DFT results

H-terminated Si(100)-(2×1) (one H per dimer atom), band of the C-C stretch of CH3 bonded to C (mixed with the wag of CH2 bonded to C and Si; one mode per cell) at the reacting site after the step Si-H* + Si(nPr)Cl3 → Si-Si(nPr)Cl2* + HCl, 1.2 nm² cell / GGA-PBEsol (remark: not checked against measurements; the product may have lower forms; rough, from few k-points) / infrared intensity (per cell, summed over both in-plane directions) 3.3 km/mol
α-cristobalite SiO<sub>2</sub>(101) with a single-silanol density of 4.9 nm⁻², band of the Si-O stretch of O bonded to Hf and Si (mixed with the Hf-O stretch of O bonded to Hf and Si; motion of the slab's own bonds; one mode per cell) at the reacting site before the step O-Hf(C5H5)(NMe2)2* → O-HfH(C5H5)(NMe2)* + MeN=CH2 (earlier: HfCp(NMe2)3 binds at O-H and loses NMe2 as HNMe2), 1.6 nm² cell / GGA-PBEsol (remark: not checked against measurements; rough, from few k-points) / infrared intensity (per cell, summed over both in-plane directions) 260 km/mol
β-Si<sub>3</sub>N<sub>4</sub>(0001) functionalized with NH<sub>2</sub> at 6.0/nm² and NH at 6.0/nm², band of the rock of SiH3 bonded to N (mixed with the skeletal bend at Si bonded to four N; the higher in wavenumber of 2 such; one mode per cell) at the reacting site after the step N-H* + SiH3(NiPr2) → N-SiH3* + HNiPr2, 1.5 nm² cell / GGA-PBEsol (remark: not checked against measurements; the product may have lower forms; rough, from few k-points) / infrared intensity (per cell, summed over both in-plane directions) 120 km/mol
bare monoclinic HfO2(-111), band of the antisymmetric deformation of CH3 bonded to Si (6 modes per cell) at the reacting site after the step SiMe3(NMe2) → SiMe3* + NMe2*, 1.3 nm² cell / r2SCAN+rVV10 (remark: not checked against measurements; the product may have lower forms) / infrared intensity (per cell, field normal to the surface) 5.7 km/mol